We ran PBEsol+D3 on a neutral Ga-site vacancy (V_Ga) in ordered In0.5Ga0.5N (P3m1) (36-atom supercell) (remark: doubtful: the moment doesn't fit the electron count, so bands are partly filled on this k-mesh) and found that its net spin moment of the cell is 2.825 μB and its largest spin moment on one atom is 0.236 μB.

We ran DFT (PBE) on Au2Ge2Te5 (P-3m1) and found that its lowest optical phonon at the zone centre (negative if imaginary) is -30.07 cm⁻¹.

When the (100) surface of Fe2SeTe (Pmmn) (7.8 Å film) is calculated with DFT (PBE) (remark: doubtful: it includes the strain energy of another functional's geometry), the surface energy is 0.22 J/m².

When N-site F (F_N) (next to 3 Nb and 3 Ta) in ordered Ta0.25Nb0.75N (P-6m2) (1-in-16 replacement) is calculated with DFT (PBEsol), the density of states within about 0.4 eV of the Fermi level is 0.261 states/eV per atom.

When GaAlSe3 (R3c) is calculated with DFT (PBEsol), the elastic constant C44 is 24.68 GPa and the highest zone-centre vibration of the computed cell is 306.2 cm⁻¹.

We ran DFT (r2SCAN) on a neutral interstitial N atom (N_i) in AuCu2Sn3 (P-1) (24-site supercell, all Δμ = 0 relative to the elemental phases) (remark: doubtful: it includes the strain energy of another functional's geometry) and found that its defect formation energy is 2.42 eV.

When Fe-site Ni (Ni_Fe) in FeCu4Al5 (P4/mmm) (1-in-4 replacement) is calculated with DFT (PBE), the density of states within about 0.4 eV of the Fermi level is 0.311 states/eV per atom.

We ran DFT (PBEsol) on a neutral O-site vacancy (V_O) (next to 2 Si) in TiSi2O6 (C222) (36-atom supercell) and found that its mean outward shift of the defect site's first shell of neighbours is -0.309 Å and its largest shift of a host atom is 0.353 Å.